1. cubic Ti2NbPd in Fm-3m, #225: r²SCAN+rVV10 shear modulus G 57 GPa, tensile modulus 153 GPa
2. LuAP (LuAlO3): r²SCAN+rVV10 shear modulus G 131 GPa, tensile modulus 329 GPa